Within DFT (LDA), BN (space group P-6m2) (-3% biaxial strain in the (0001) plane) is found to have an electron effective mass of 0.77 m0.
Within DFT (r2SCAN), InB3N4 (space group Imm2) is found to have an electron effective mass of 1.02 m0.
Within vdW-DF-C09, InGa3O6 (space group Cm) is found to have an electron effective mass of 0.17 m0.
Ca2TiSiO6 (space group P4/mmm) (-0.5% uniaxial strain along [110]) was studied in LAK (remark: doubtful), where its electron effective mass equals 0.63 m0.
Within DFT (r2SCAN), a two-dimensional structure of SnGe5Te3Se3 is found to have an electron effective mass of 0.17 m0.
Na2O (space group Pnma) (+1% uniaxial strain along [100]) was studied in DFT (r2SCAN), where its electron effective mass equals 0.35 m0.
Within PBEsol+D3(BJ), CdMg2ZnS3Se (space group Cm) (-1.2% biaxial strain in the (001) plane) is found to have an electron effective mass of 0.20 m0.
Within WC, Ba3NiTa2O9 (space group P-3m1) (remark: doubtful) is found to have an electron effective mass of 1.27 m0.
MgSn3Zn2O6 (space group Pm) was studied in PBE+D3(BJ) (remark: doubtful), where its electron effective mass equals 0.81 m0.
Within optB88-vdW, GeBi2Sb2Te7 (space group P3m1) is found to have an electron effective mass of 0.13 m0.
SnPO3 (space group P21/c) was studied in DFT-PBE, where its electron effective mass equals 1.23 m0.
Within TPSS, BaMoS4 (space group I41/a) is found to have an electron effective mass of 1.21 m0.
Within DFT (r2SCAN), La2ScAlO6 (space group C2/m) is found to have an electron effective mass of 0.90 m0.
Within DFT-PBEsol, KRbY2Cd2As4 (space group Cm) (+3% biaxial strain in the (001) plane, other dimensions held) is found to have an electron effective mass of 0.23 m0.
AgInClBr (space group Amm2) (-0.5% uniaxial strain along [100]) was studied in rev-vdW-DF2, where its electron effective mass equals 0.40 m0.
Sc2O2Se (space group I4/mmm) was studied in mBJ, where its electron effective mass equals 8.00 m0.
Ge2Sb2STe4 (space group R3m) was studied in rev-vdW-DF2, where its electron effective mass equals 0.21 m0.
Cd3HgZn2Se6 (space group Cm) was studied in DFT (r2SCAN), where its electron effective mass equals 0.08 m0.
HfSiO4 (space group C2/c) (on the lattice of GeSiO4) was studied in DFT-PBEsol, where its electron effective mass equals 0.56 m0.
Within DFT-PBE, BaSrTi2O6 (space group Pm) (-3% uniaxial strain along [100]) (remark: doubtful) is found to have an electron effective mass of 0.64 m0.
In3B5N8 (space group C2) was studied in DFT-PBE, where its electron effective mass equals 0.40 m0.
BaHfSn2O7 (space group Imma) was studied in DFT (r2SCAN), where its electron effective mass equals 0.34 m0.
Within DFT-PBEsol, Sr2HfTiO6 (space group Amm2) (-1.5% uniaxial strain along [010]) is found to have an electron effective mass of 2.11 m0.
Within DFT (r2SCAN), Ga2B3P5 (space group Imm2) (+2.4% uniaxial strain along [001], other dimensions held) is found to have an electron effective mass of 0.33 m0.